We ran DFT (PBEsol) on the monoclinic HfO$_2$ (001) surface (P2$_1$/c) (slab thickness = 5.2 Å) and found that its slab thickness between the outermost nuclei is 4.450 Å.
We ran HSEsol on monoclinic InAlSc$_4$N$_6$ (C2/m) and found that its calculated energy gap is 2.00 eV.
When the orthorhombic ordered TiGa$_{0.5}$Al$_{0.5}$ (110) surface (Pmmm) (slab thickness = 9.3 Å) is calculated with DFT (PBE), the D(E) averaged from about 0.2 eV below to about 0.2 eV above E$_F$ is 1.126 states/eV per atom.
When a neutral vacancy on the Se sublattice (V$_\text{Se}$) (site 2 of 4) in monoclinic WSSe (Pm) (24 atoms per supercell, pure elements as reference) is calculated with PET-OMat-S+D3(BJ) (machine-learned potential), the E$_{form}$ is 3.18 eV.